[MS-PBEl] CSc2(10-10) surface (space group P-3m1), thickness t = 8.5 Å (remark: doubtful: it includes the strain energy of another functional's geometry): surface formation energy = 1.56 J m-2
[HSEsol] IrLa2Pd(110) surface (space group P4/mmm), thickness t = 5.0 Å: work function Φ = 2.60 eV
[HSE12s] Heusler Au2InZr: N(E) within ~0.4 eV of E_F = 0.278 states/eV per atom
[MS-B86bl] Au3InZr4 (space group P4/mmm), neutral gold vacancy (site 2 of 3), 32-atom simulation cell: N(E) within ~0.4 eV of E_F = 0.968 states/eV per atom
[MACE-MPA-0 (machine-learned potential)] MnAgIn2Se2S2 (space group Fmm2): formation enthalpy = -0.44 eV atom⁻¹
[r2SCAN] Sb3W2 (space group C2/m): formation enthalpy = 0.28 eV atom⁻¹
[r²SCAN+SOC] Sr2P (space group Fd-3m), (001) surface, 12.5 Å film: work function Φ = 2.68 eV
[rVV10] ordered SnS0.5Se1.5 (space group Cm): lowest q = 0 optical phonon frequency ν_opt (minus sign if imaginary) = 25.76 cm⁻¹
[rVV10] Sc2H2ClBr3 (space group P3m1), neutral Sc vacancy (site 1 of 2), 32-atom cell: total magnetization of the cell = 1 μB, maximum spin magnetic moment on a single atom = 0.355 μB
[r2SCAN] Ta4NbMo5 (space group P4/mmm), (110) surface, 4.5 Å film: surface formation energy = 2.92 J m-2
[r2SCAN] HfPd9Sn2 (space group P4/mmm), substitutional bismuth on the tin site, 1/4 substitution: a-axis length = 4.009 Å, unit cell dimension c = 12.04 Å, average distance from the impurity site to the 12 nearest atoms = 2.876 Å, volumetric strain based on volume per atom = 1.164 %
[PBEsol] Cu4MnS5(100) surface (space group I-4), thickness t = 16.2 Å: calculated energy band gap = 0.00 eV
[HSE06] Cd3S4Te2Zn3 (space group P3m1), substitutional chlorine on the tellurium site (site 2 of 2), 1/8 substitution: calculated largest energy gap near the Fermi level = 1.020 eV, calculated highest occupied to lowest unoccupied eigenvalue gap = 0.000 eV
[MACE-MPA-0 (machine-learned potential)] Ir8In (space group I4/mmm), Co substituting for Ir (next to 2 In and 10 Ir), 1 in 24: energy of substitution = -0.05 eV
[PBEsol] F2Fe, (001) film, ~10 Å thick, outermost F replaced by H: magnetization M = 1.28 μB/atom
[MS0] Sr4As2Te (space group I41/amd), Sn substituting for As, 1 in 8 (remark: doubtful: it includes the strain energy of another functional's geometry): energy of substitution = 2.59 eV